Simulation summary

[r2SCAN] hexagonal ordered Cd₀.₂₅Zn₀.₇₅O (10-10) surface (space group P6₃mc, #186): ionization potential = 5.54 eV
[r2SCAN] monoclinic TcBi₃Ag₂₀OF₃₁ (space group Cm, #8) (remark: the magnetic order is undecided): largest site-resolved magnetic moment = 1.57 Bohr magnetons, J_s = 0.04 T, energy advantage of parallel spin alignment over the best alternative arrangement = 0.0 meV per magnetic atom
[LDA] orthorhombic Al₄BeMg₃Si₄C₉ (space group Cmcm, #63): mean atomic volume = 10.3 Å^3/atom
[r2SCAN] tetragonal CoKO (space group I4/mmm, #139): magnetization M = 0.67 Bohr magnetons per atom
[HSE06] orthorhombic HgTbCsSe₃ (space group Cmcm, #63) (remark: 4f levels left out): calculated E_g = 2.33 eV
[r2SCAN] cubic Sn₇Ir₃ (111) surface (space group Im-3m, #229): work function φ = 4.28 eV
[r2SCAN] Bi8O13 (space group P1): volumetric mass density = 8.91 g/cc, energy relative to competing phases = 28 meV atom⁻¹, cohesion energy = 3.84 eV/atom
[r2SCAN+rVV10] CsBa6HfRu4O18 (space group P3m1): largest site-resolved magnetic moment = 1.44 Bohr magnetons, J_s = 0.00 T, energy advantage of parallel spin alignment over the best alternative arrangement = -52 meV per magnetic atom
[r2SCAN] monoclinic AlBeY₂BO₇ (space group P2₁, #4): mean atomic volume = 10.5 Å^3/atom
[the study of doping limits (r2SCAN+rVV10, against HSE06's band edges)] rhombohedral As₂Te₂S (space group R-3m, #166): n-type Fermi-level limit below E_C = 0.42 eV, p-type doping limit above the VBM = 0.17 eV
[r2SCAN+rVV10] MnSc4Cr5ReO28 (space group P1): E_form = -2.23 eV/atom
[r2SCAN] Ti5TaAlSnO (space group Pmn21): bulk modulus K = 148 GPa
[r2SCAN] tetragonal Pd₁₃Na₃Si₂ (space group P4/mmm, #123): mean atomic volume = 15.7 Å^3/atom
[r2SCAN+D4] triclinic MoTaSb₃S₄ (001) surface (space group P-1, #2): surface energy per unit area = 0.13 J/m²
[r2SCAN] cubic SnNiLi (space group F-43m, #216): mean atomic volume = 17.2 Å^3/atom
[r2SCAN+rVV10] monoclinic In₂₃MnAs₈Se₂₃Br (10-1) surface (space group Cm, #8): surface energy per unit area = 0.55 J/m²